Calculated properties

PBE run on ordered Hf0.25Zr0.25Ti0.5O2 (Pmm2), vanadium-for-Ti substitution (site 1 of 2), 1 in 4 finished: total spin moment ms of the cell = 1 μ_B, largest local magnetic moment (spin contribution) = 0.738 μ_B
PBEsol run on GaAlO3 (Cm), Zn substituting for Ga (6-fold site), 1 in 6 finished: total spin moment ms of the cell = 0.998 μ_B, largest local magnetic moment (spin contribution) = 0.114 μ_B